Simulation summary

formula & space group & system & method & remark & result \\
\hline
gas-phase proton-transfer reaction Hf(OH)I₃ + H₂O → Hf(OH)₂I₂ + HI & - & - & transition-state theory with Eckart tunneling on ωB97M-V//ωB97X-D3(BJ) & this method missed its lab check on rates & high-pressure-limit log₁₀(reaction efficiency per collision) at 100 °C -6.7; high-pressure-limit log₁₀(reaction efficiency per collision) at 200 °C -6.1; high-pressure-limit log₁₀(reaction efficiency per collision) at 300 °C -5.7; high-pressure-limit log₁₀(reaction efficiency per collision) at 400 °C -5.3 \\
wurtzite beryllia & P6₃mc & migration of the Cl_O–V_O pair, path: the lowest for long-range travel within one plane, charge +1 & HSE & a rival form or path lies close; not checked against measurements & pressure derivative of the migration barrier, dE_m/dP 4.7 Å³; rate of change of the diffusion barrier with equibiaxial tensile strain in the (001) plane -129 meV/%; minimum strain derivative of the migration barrier over orientations, uniaxial stress along [100] (tensile strain positive) -100 meV/%; max. dE_m/dε over orientations (uniaxial stress ∥ [100], tensile ε > 0) 17 meV/% \\
gaseous BHMe & - & name: hydrido(methyl)boron & G0W0@ωB97X-D3(BJ)//ωB97X-D3(BJ) & not checked against measurements & ionisation energy of occupied level 7, counted from the highest, degenerate levels grouped 16.7 eV; ionisation energy of occupied level 8, counted from the highest, degenerate levels grouped 23.2 eV \\
monoclinic ZrO2 & P21/c & Al on Zr's site next to Ga on Zr's site, charge 0 & r²SCAN & - & atoms-in-molecules (AIM) charge of one oxygen atom 0.6 Å from the defect's center -0.79 e; atoms-in-molecules (AIM) charge of one oxygen atom 1.1 Å from the defect's center -0.77 e; q_Bader(O) for one atom 2.5 Å from the defect center (lower of 2 distinct values at this distance) -1.43 e; Bader charge of one O atom 2.5 Å from the defect center (higher value of the 2 types at that distance) -1.30 e; average Bader charge of 2 O atoms 3.0 Å from the defect center (lower-valued of 2 types at that distance) -1.40 e; Bader charge of one O atom 3.0 Å from the defect center (higher value of the 2 types at that distance) -1.30 e \\
dissociation of adsorbed SiH₃CH₃ into SiH₂CH₃* and H* on Si-terminated CoSi₂(111) bearing 1.8 PF₃ per nm² & - & slab cell with a surface area of 1.12 nm² & RPBE//rev-vdW-DF2 & any barrier to entering the layer is left out & transition-state energy relative to the gas-phase reactant 0.83 eV \\
zirconium disilicide (ZrSi₂) & Cmcm & Co diffusing by the vacancy mechanism, Si-site substitution with a V_Si partner, c < a < b setting, rich conditions bounded by elemental references or zero vacancy formation energy, other phases neglected & RPBE on r²SCAN geometries & the same calculation in r2SCAN missed its lab check; diffusion in real samples may be far faster & Ea for diffusion, equilibrium cv, Zr-rich 1.12 eV; Ea for diffusion, equilibrium cv, Si-rich 1.95 eV \\
amorphous InZnO_x (In/Zn = 1/1) & - & O atom (bonded to 3 In and 1 Zn; 3.97 Å from the defect) at an O vacancy with one H 3.6 Å away (charge -1; as H on metal; the missing O was bonded to 1 In and 3 Zn; the metals nearest to the vacant site are In at 2.0 Å, Zn at 2.1 Å, In at 2.4 Å, In at 2.6 Å and Zn at 3.1 Å) & r²SCAN & such values missed their lab check; a learned potential made the glass; it may ionize in a larger cell; metals trap two of the electrons, and in HSE06 such forms are almost never as stable as charge +1 & oxygen-17 quadrupolar coupling C_Q -2.22 MHz; ηQ 0.75 \\
cubic yttria & Ia3̄ & O–Al defect pair (Oᵢ–Al_Y), charge -2, C1 symmetry, local vibrational mode: the 4th highest of 5 & r²SCAN & may lie within the host's longitudinal optical band & modal KE fraction (O neighbour, 1.83 Å from defect Al) 0.37; modal KE fraction (O neighbour, 1.80 Å from defect Al) 0.15; kinetic energy distribution (KED) fraction for the Al atom in the defect 0.09; mode KE fraction on an O neighbour at 2.55 Å from the defect O (higher value of 2 such neighbours) 0.07; E_kin(atom)/E_kin(mode) for O at 2.55 Å from the defect O (smaller ratio of 2 such atoms) 0.06; modal KE fraction (O neighbour, 1.79 Å from defect Al) 0.03 \\
SiO₂/Si(001) stack & - & Si dangling bond (backed by three Si, a model of the Pb1 centre) with B in place of the Si (charge -1; spin moment 1 μB; 1.0 Å into the Si from the interface; nearest its centre are B at 0.0 Å, Si at 2.0 Å and Si at 2.0 Å) in a stack & PBEsol on HSE06 geometries & atoms' shifts narrowly missed their lab check; one small model of the interface & defect-induced Si 2p core-level binding energy shift (initial-state approximation, single atom at 3.8 Å from the defect centre, lower-valued of 2 groups there) -0.43 eV; initial-state Si 2p core-electron binding energy shift (ΔCEBE) induced by the defect on one atom lying 3.8 Å from its centre, the higher in value of 2 classes at that radius -0.36 eV; defect-induced O 1s core-level binding-energy shift without final-state effects, for an individual atom 3.8 Å from the defect centre -0.39 eV; initial-state contribution to the defect-induced Si 2p binding-energy shift ΔEB, averaged over 3 atoms 3.9 Å from the defect center (algebraically lower of 2 distinct shifts at that distance) -0.36 eV; defect-induced initial-state Si 2p binding-energy shift averaged over 2 atoms 3.9 Å from the defect center (higher-valued of 2 site types at that distance) -0.31 eV \\
amorphous InGaO_x (In/Ga = 1/2) & - & O atom (bonded to 2 In and 1 Ga; 2.48 Å from the defect) at interstitial H (charge -1; as H on metal; nearest metals Ga at 1.6 Å, In at 1.9 Å, Ga at 2.9 Å, Ga at 3.3 Å and In at 3.6 Å) & LAK on r²SCAN geometries & such values missed their lab check; a learned potential made the glass; usually not the lowest form at this charge & oxygen-17 quadrupolar coupling C_Q 5.46 MHz \\
hydroxylated (101) face of α-cristobalite SiO₂ with 4.9 OH nm⁻² present as single silanols & - & band of the Si-O stretch of OH bonded to Si (mixed with the bend of OH bonded to Si; motion of the slab's own bonds; the lower in wavenumber of 2 such; 2 modes per cell) at the reacting site after the step O-HfBr3* + H2O → O-HfBr2(OH)* + HBr (earlier: HfBr4 binds at O-H and loses Br as HBr), 1.6 nm² per periodic cell & r²SCAN+rVV10 & the product may have lower forms & bond length averaged over the stretching bonds 1.636 Å; axial component of the bond's Cartesian interatomic force constant 25.1 eV/Å²; band composition (share of the assigned motion) 58 % \\
zirconium mononitride (ZrN) & Fm3̄m & Ga diffusing by the vacancy mechanism, substituting for N, as a complex with a vacant N site & r²SCAN & - & gallium Bader net charge in the minimum-energy state -1.60 e; local magnetic moment on Ga in the most stable configuration 0 μ_B; relaxation volume in the lowest-energy state 14.4 Å³; d_min(Ga-Zr) in the lowest-energy configuration 2.43 Å \\
the gas-phase reaction CH3CH2NH2 → C2H5 + NH2 & - & - & CCSD(T)//PBE0-D3(BJ) & not checked against measurements & ΔH_298K of reaction 351.8 kJ/mol \\
β-Si3N4(0001) with 6.0 NH2 and 6.0 NH per nm² & - & band of the antisymmetric N-H stretch of weakly hydrogen-bonded NH2 bonded to Si (4 modes per cell) at the reacting site before the step Ru(chd)(CO)3 → Ru(chd)(CO)2* + CO (chd = 1,3-cyclohexadiene), 1.5 nm² cell & r²SCAN+rVV10 & such values missed their lab check in r2SCAN+rVV10 & harmonic freq. (intensity-weighted avg.) 3600 1/cm; harmonic frequency ω of the deuterated analog (D for H) 2654 1/cm \\
the reaction MoOCl4* → MoCl4* + O* on Si-terminated Mo3Si(110) precovered with 5.2 I per nm² & - & 1.35 nm² cell & optB88-vdW//rev-vdW-DF2 & the same calculation in rev-vdW-DF2 missed its lab check on clean surfaces' barriers; the layer rearranges into a higher form than its reference, and a lower one may exist; it binds differently on the clean surface & change in transition-state energy from the clean surface, with both energies relative to the gas 2.02 eV \\
ferroelectric LiNbO3 & R3c & Br on O's site & DD-RSH-CAM & a lower state may be missing; this method missed its lab check & (5+/1+) level relative to the valence band maximum 2.46 eV; (5+/1+) level's depth below the conduction band minimum 3.73 eV; (1+/0) level relative to the valence band maximum 5.16 eV; (1+/0) level's depth below the conduction band minimum 1.03 eV; (0/1-) level relative to the valence band maximum 5.58 eV; (0/1-) level's depth below the conduction band minimum 0.61 eV \\
fluorinated wurtzite-phase ZnO(101̄0) carrying 11.9 F/nm² & - & C atom (in C5H7O2; bonded to O and 2 C; one of 2 alike) of reacted acetylacetone (enol) (split into C5H7O2 (on Zn) and H (on O)), adsorption density 0.75 nm⁻² & r²SCAN ΔSCF on r²SCAN+rVV10 geometries & its lab check passed, but had no case like this; the surface is metastable, as it has a lower form; other products may be lower & C 1s binding energy (referenced to the vacuum level of the adsorbate-free surface, calibrated to one measured line) 293.10 eV \\
amorphous InGaO_x (In/Ga = 1/1) & - & O atom (bonded to 2 In and 1 Ga; 3.31 Å from the defect) at two interstitial H from a split H2 (charge 0; as one H on metal and a hydroxyl; the metals nearest to either H are In at 1.8 Å, Ga at 2.3 Å, In at 2.7 Å, In at 2.7 Å and In at 2.8 Å) & HSE06 on r²SCAN geometries & such values missed their lab check; a learned potential made the glass & oxygen-17 quadrupolar coupling C_Q 7.47 MHz \\
H-terminated Si(111) with 5.2 H per nm² replaced by Cl & - & one impact of a neutral 50 eV Ar atom, incidence normal to the surface, impact site 0.1 Å from the uppermost Si atom, passing 0.10 Å from H sitting 1.5 Å above the top and 0.10 Å from Si sitting at the top, target at 0 K & r²SCAN molecular dynamics & not checked against measurements; one trajectory, not a mean & E_kin(reflected Ar) 2.19 eV; E_out/Ein for reflected Ar 4.4 %; kinetic energy of the H ejected from the front 11.48 eV; exit angle of the H ejected from the front (from the normal) 45 degrees; exit angle of the scattered Ar from the surface normal 6 degrees; angular deflection of the scattered argon from its initial direction 174 degrees \\
the transition state of the gas-phase oxidative addition CoH(PF3)3 + SiH2Cl2 → CoH(SiH2Cl)Cl(PF3)3 & - & singlet path & ωB97X-D3(BJ) & - & r_Si–Cl (breaking bond) 2.23 Å; Mayer bond index of the breaking Si···Cl bond 0.73; r(Co–Si) for the bond being formed 2.48 Å; MBO of the forming Co–Si bond 0.48; r(Co–Cl) for the bond being formed 2.26 Å; MBO of the forming Co–Cl bond 0.59 \\
cubic indium(III) oxide & - & vacancy–Ga defect pair (V_In–Ga_In), on In bonded to 6 O at 2.19 Å on average and In bonded to 6 O at 2.19 Å on average, magnetization 1 μB per cell at charge 0 and 0 μB per cell at charge -1 & DD-r²SCAN + one-dimensional multiphonon theory with HSE06 coupling & such values missed their lab check badly, and real capture can be far faster & direct multiphonon electron capture cross-section at 300 K, charge state 0 2.9e-17 cm² \\
amorphous GaZnO_x (Ga/Zn = 1/5) & - & Ga atom (neighbours O at 1.82, 1.82, 1.83 and 1.93 Å; nearest metal Zn at 3.04 Å; 2.48 Å from the defect) at interstitial H (charge +1; as a hydroxyl; nearest metals Ga at 2.5 Å, Zn at 2.6 Å, Zn at 2.9 Å, Zn at 2.9 Å and Zn at 3.0 Å) & HSE06 ΔSCF on r²SCAN geometries & not checked against measurements; a learned potential made the glass; without the cell's charged background, about 0.2 eV higher per unit of positive charge & Ga 2p core-level shift (CLS) from the mean Ga binding energy in the pristine film 0.68 eV \\
gas-phase dissociative ionization e⁻ + Ru(vtms)(CO)3 → Ru(vtms)(CO)2⁺ + CO + 2 e⁻ & - & vtms: vinyltrimethylsilane & PBE0-D3(BJ)//ωB97X-D3(BJ) & not checked against measurements & thermodynamic energy threshold E_thr at 0 K 8.16 eV \\
CH2 adsorbed on Mo(110) precovered with 6.2 Br per nm² & - & 1.12 nm² cell & optB88-vdW//rev-vdW-DF2 & the same calculation in rev-vdW-DF2 missed its lab check on clean surfaces & E_form using CH₄ gas and H₂ gas as references 0.41 eV; coverage-induced change in adsorption energy from the clean surface (positive if weaker) 0.10 eV \\
thermal ALD of MoSi2 on Si-terminated hexagonal MoSi2(10-11) from Mo((CH3)3CN)2(N(CH3)2)2, then Si2Cl6, then H2 & - & doses: 10 Pa for 2 s then 100 Pa for 10 s then 100 Pa for 10 s, with 5 s purges & a mean-field microkinetic model on RPBE//rev-vdW-DF2 (worse than guessing on published processes) & this model missed its lab check; growth from the precursor alone may be false; the model has no sink for the precursor's carbon, so any that stays limits growth; some by-products' volatility is assumed; saturation is unsure, as dense layers rebuild the surface; no growth of MoSi2; that may be false, as this functional puts deposition too far uphill & net per-cycle Mo growth at 400 °C 0.00 atoms/nm²; net per-cycle Si growth at 400 °C 0.00 atoms/nm² \\
the gas-phase ligand exchange HfCl4 + GeH4 → HfHCl3 + GeH3Cl & - & - & PBE0-D3(BJ)//ωB97X-D3(BJ) & not checked against measurements & enthalpy of the singlet transition state relative to the separated reactants at 298 K 133.3 kJ/mol \\
ordered Hf₀.₅Zr₀.₅O₂ & Pc & Sr–Si defect pair (Sr_Hf–Si_Hf), polar orthorhombic phase, Hf and Zr in alternate (001) planes, charge -2, C1 symmetry, local vibrational mode: the 3rd highest of 3, mainly a stretch of O-Si & r²SCAN & its lab check passed, but had no case like this; may lie within the host's longitudinal optical band & ν_harm 820 1/cm; ω_harm (defect ²⁸Si → ³⁰Si) 814 1/cm; harmonic vibrational frequency with ¹⁸O substituted for ¹⁶O at an O site 1.67 Å from the defect Si atom 795 1/cm \\
Fe_4/RuO₂(110) (clean surface) & - & most favorable adsorption geometry found, cluster unreacted with the surface & GGA-PBEsol & the same calculation in r2SCAN+rVV10 missed its lab check; the slab's magnetism may be an artefact & energy gain per atom on clustering of isolated adatoms (positive if clustering is favorable) 0.48 eV; formation energy per atom relative to the bulk metal 0.88 eV; average binding energy per atom of the supported cluster, free-atom reference (positive = bound) 4.78 eV; ΔE of fission into supported clusters of size 2 and 2 0.97 eV \\
clean (101) facet of anatase-phase TiO₂ & - & ordered monolayer of the thiol C7H8S (R-SH → RS* + H*, R = benzyl, H* on a surface anion), 1-molecule cell, 2.58 molecules/nm² & rev-vdW-DF2 & this kind of calculation missed its lab check; protons moved, so the layer isn't quite the equation's product & film thickness from the topmost atom of the uncoated substrate to the topmost atom of the monolayer, ignoring hydrogen 4.3 Å \\
monoclinic HfO2 & P21/c & In on Hf's site next to interstitial Cu, charge +2 & r²SCAN & - & atoms-in-molecules (AIM) charge of one oxygen atom 4.1 Å from the defect's center -1.36 e; atoms-in-molecules (AIM) charge of one oxygen atom 5.4 Å from the defect's center -1.34 e; atoms-in-molecules (AIM) charge of one oxygen atom 5.7 Å from the defect's center -1.34 e \\
rhodium silicide (RhSi) & Pnma & Au at the Rh position (Au_Rh), rich limits from the elemental reference phases or the onset of spontaneous vacancy formation, neglecting secondary compound phases & r²SCAN & not checked against measurements & Au impurity formation energy in the Rh-rich limit, referenced to bulk Au 1.78 eV; Au impurity formation energy in the Si-rich limit, referenced to bulk Au 0.09 eV \\
dititanium nitride (Ti₂N) & P4₂/mnm & Rh at the N position (Rh_N), rich limits from the elemental reference phases or the onset of spontaneous vacancy formation, neglecting secondary compound phases & PBEsol on r²SCAN geometries & not checked against measurements & Rh impurity formation energy in the Ti-rich limit, referenced to bulk Rh 2.72 eV; Rh impurity formation energy in the N-rich limit, referenced to bulk Rh 7.14 eV \\